Calculated properties

| Compound | Symmetry | Case | Functional | Remark | Result | experiment |
|---|---|---|---|---|---|---|
| monoclinic ZrW₂TiC₄(010) surface | C2/m | thickness t = 6.2 Å | GGA-PBE | - | density of states within about 0.2 eV of the Fermi level 0.492 states/eV per atom | - |
| cubic BaHg | Pm3̄m | V_{Ba}× defect, 32 atoms per supercell | SCAN | - | density of states within about 0.4 eV of the Fermi level 0.775 states/eV per atom | - |
| rhombohedral NaLiTaNbO₆ | R3 | - | GGA-PBE | doubtful | hole mass (harmonic mean over directions) 2.945 m_e | - |
| hcp La | P63/mmc | (10-10) surface, 15.9 Å film | DFT-LDA | doubtful: the k-mesh, or the interpolation on it, may be too coarse | density of states within about 0.2 eV of the Fermi level 1.787 states/eV per atom | - |
| tetragonal lithium zinc thiophosphate(100) surface | I4̄ | thickness t = 11.4 Å | GGA-PBE | - | electron affinity 3.4 eV | - |
| rhombohedral AgCrTe₂(112̄0) surface | R3m | thickness t = 8.2 Å | GGA-PBE | - | calculated band gap 0.0 eV | - |
| monoclinic HfPtSSe₃ | Pm | nanosheet, 2-layer slab | r2SCAN meta-GGA | - | calculated band gap 0.6 eV | - |
| Hf3Zr2C5 | C2/m | Nb substituting for Hf (site 2 of 2), 1 in 9 | DFT-LDA | - | density of states within about 0.4 eV of the Fermi level 0.170 states/eV per atom | - |
| GaN | - | (110) film, about 10 Å thick, with In for the outermost Ga | GGA-PBE | - | ionization potential 4.5 eV | - |
| rhombohedral germanium carbide | R3m | V_{C}× defect (site 5 of 5), supercell of 30 atoms, under germanium-rich conditions | MACE-MPA-0 (machine-learned potential) | - | formation energy 2.1 eV | - |
| theta-alumina | - | - | revPBE+D3 | - | formation energy -3.0 eV per atom | Al2O3 (corundum, R-3c): formation enthalpy = -1675.7 kJ/mol (298 K, internally consistent dataset, optimised value) |
| trigonal SiGe₃ | P3m1 | Bi_{Ge} defect (site 3 of 9), on 1 of 36 sublattice sites | GFN1-xTB (tight binding) | - | calculated gap between filled and empty levels 0.000 eV | - |
| BeNi | Pm-3m | (110) surface, 9.1 Å film | SevenNet-l3i5 (machine-learned potential) | - | surface energy 2.2 J/m² | - |
| Al₃GaTe₂SeS | - | nanosheet | MACE-MPA-0 (machine-learned potential) | - | energy of mixing from Ga4Te2SeS and Al4Te2SeS as such sheets -3.363 meV/atom | - |
| MgPt3N3F3 | Pm | - | DFT-LDA | - | calculated band gap 0.0 eV | - |
| cubic Cs₂PbGeCl₆ | Fm3̄m | - | GGA-PBEsol | - | volume 32 Å³ per atom | - |